Q: What does DFT (r2SCAN) give for TiGeO₄ (F4̄3m) (at 6 GPa) (remark: doubtful: two programs disagree under PBEsol)?
A: The mean distance to the closest neighbouring atom is 1.717 angstrom.

Task: estimate the DFT (PBEsol) result for beta-iron monoboride (+1.6% biaxial strain in the (001) plane, other dimensions held).
Answer: mean distance to the closest neighbouring atom 1.970 angstrom, shortest B–neighbor distance in the first coordination shell 1.808 angstrom and largest B–ligand distance in the first coordination shell 1.808 angstrom

Task: estimate the DFT (PBEsol) result for Ti₄CN₃ (C2/m) (+1.6% uniaxial strain along [100], other dimensions held).
Answer: mean distance to the closest neighbouring atom 2.114 angstrom, shortest C–neighbor distance in the first coordination shell 2.106 angstrom and largest C–ligand distance in the first coordination shell 2.119 angstrom

Task: estimate the DFT (PBEsol) result for In₂GaN₃ (I4/mmm) (on the lattice of Sc2GaN3).
Answer: mean distance to the closest neighbouring atom 2.124 angstrom and mean distance between the indium site and the 6 closest atoms 2.222 angstrom

Q: What does DFT (PBEsol) give for iridium diphosphide (P2₁/c) (on the lattice of IrAs2)?
A: The mean distance to the closest neighbouring atom is 2.391 angstrom and the mean distance between the phosphorus site and the 4 closest atoms is 2.451 angstrom.

Q: What does DFT (PBEsol) give for AgCu₂Sn (Amm2) (+1.5% biaxial strain in the (100) plane, other dimensions held)?
A: The mean distance to the closest neighbouring atom is 2.693 angstrom, the shortest Cu–neighbor distance in the first coordination shell is 2.607 angstrom and the largest Cu–ligand distance in the first coordination shell is 3.137 angstrom.

Q: What does DFT (r2SCAN) give for TaNb₂N₃ (Cm) (-2.4% biaxial strain in the (001) plane, other dimensions held)?
A: The mean distance to the closest neighbouring atom is 2.175 angstrom, the shortest Nb–neighbor distance in the first coordination shell is 2.172 angstrom and the largest Nb–ligand distance in the first coordination shell is 2.242 angstrom.

Task: estimate the PBE+D3(BJ) result for AlGaSe2Te (R3m) (on the lattice of ScGaSe2Te).
Answer: mean distance to the closest neighbouring atom 2.649 angstrom and mean distance between the aluminum site and the 6 closest atoms 2.659 angstrom

Q: What does rev-vdW-DF2 give for a sheet of PbSnSe₃ (+2.4% uniaxial strain in its plane, at right angles to a shortest lattice vector, other dimensions held)?
A: The mean distance to the closest neighbouring atom is 2.797 angstrom, the z_max − z_min of the atomic positions is 7.126 angstrom, the shortest Se–neighbor distance in the first coordination shell is 2.776 angstrom and the largest Se–ligand distance in the first coordination shell is 2.851 angstrom.

Task: estimate the DFT (PBEsol) result for CaCuAlSb2 (P3m1) (+1.5% biaxial strain in the (0001) plane, other dimensions held).
Answer: mean distance to the closest neighbouring atom 2.722 angstrom, shortest Sb–neighbor distance in the first coordination shell 2.587 angstrom and largest Sb–ligand distance in the first coordination shell 2.766 angstrom

Task: estimate the PBE+D3(BJ) result for Sn₄Se₅S₃ (Cm) (+4.5% uniaxial strain along [001], other dimensions held).
Answer: mean distance to the closest neighbouring atom 2.654 angstrom, shortest S–neighbor distance in the first coordination shell 2.605 angstrom and largest S–ligand distance in the first coordination shell 2.623 angstrom

Task: estimate the r2SCAN+D3(BJ) result for W₂Mo₂S₃Te₅ (Pm) (+1.5% uniaxial strain along [100], other dimensions held).
Answer: mean distance to the closest neighbouring atom 2.542 angstrom, shortest W–neighbor distance in the first coordination shell 2.399 angstrom and largest W–ligand distance in the first coordination shell 2.739 angstrom

Task: estimate the DFT (PBE) result for Rb₂NaYF₆ (Fm3̄m) (on the lattice of Cs2NaYF6).
Answer: mean distance to the closest neighbouring atom 2.425 angstrom and mean distance between the rubidium site and the 12 closest atoms 3.251 angstrom

Task: estimate the DFT (PBE) result for TaNbP2 (Pmm2) (+1.6% uniaxial strain along [010], other dimensions held).
Answer: mean distance to the closest neighbouring atom 2.559 angstrom, shortest Ta–neighbor distance in the first coordination shell 2.558 angstrom and largest Ta–ligand distance in the first coordination shell 2.562 angstrom

Task: estimate the DFT (PBE) result for Ba₂SbI (P4/mmm) (on the lattice of Pb2SbI).
Answer: mean distance to the closest neighbouring atom 3.255 angstrom and mean distance between the barium site and the 6 closest atoms 3.309 angstrom

Q: What does DFT (PBEsol) give for TiGe (P4/nmm) (on the lattice of TiCu)?
A: The mean distance to the closest neighbouring atom is 2.601 angstrom and the mean distance between the germanium site and the 9 closest atoms is 2.659 angstrom.

Q: What does DFT (PBEsol) give for YAlN₂ (P3m1) (on the lattice of InAlN2)?
A: The mean distance to the closest neighbouring atom is 1.931 angstrom and the mean distance between the yttrium site and the 4 closest atoms is 2.137 angstrom.

Q: What does PBE+D3(BJ) give for β-indium sesquiselenide (R3̄m) (+3% biaxial strain in the (0001) plane, other dimensions held)?
A: The mean distance to the closest neighbouring atom is 2.754 angstrom, the shortest Se–neighbor distance in the first coordination shell is 2.694 angstrom and the largest Se–ligand distance in the first coordination shell is 2.993 angstrom.

Q: What does r2SCAN+D3(BJ) give for BiTaC₂ (P6₃mc) (on the lattice of BiVC2)?
A: The mean distance to the closest neighbouring atom is 2.083 angstrom and the mean distance between the tantalum site and the 4 closest atoms is 2.023 angstrom.

Q: What does DFT (PBEsol) give for Fe₂CoNi (P4mm) (+4.5% uniaxial strain along [110], other dimensions held)?
A: The mean distance to the closest neighbouring atom is 2.423 angstrom, the shortest Fe–neighbor distance in the first coordination shell is 2.410 angstrom and the largest Fe–ligand distance in the first coordination shell is 2.949 angstrom.

Task: estimate the DFT (PBEsol) result for Mg5ZnO6 (C2/m) (+2.4% biaxial strain in the (001) plane, other dimensions held).
Answer: mean distance to the closest neighbouring atom 2.110 angstrom, shortest Mg–neighbor distance in the first coordination shell 2.107 angstrom and largest Mg–ligand distance in the first coordination shell 2.160 angstrom

Q: What does DFT (PBE) give for a sheet of antimony tritelluride (+1% biaxial strain in its plane)?
A: The mean distance to the closest neighbouring atom is 3.057 angstrom, the z_max − z_min of the atomic positions is 7.330 angstrom, the shortest Sb–neighbor distance in the first coordination shell is 3.023 angstrom and the largest Sb–ligand distance in the first coordination shell is 3.194 angstrom.

Task: estimate the DFT (PBE) result for MnFePt₂ (P4/mmm) (on the lattice of MnFeNi2).
Answer: mean distance to the closest neighbouring atom 2.529 angstrom and mean distance between the platinum site and the 12 closest atoms 2.562 angstrom

Q: What does DFT (PBEsol) give for digallium trisulfide (R3̄c) (remark: doubtful)?
A: The mean distance to the closest neighbouring atom is 2.383 angstrom.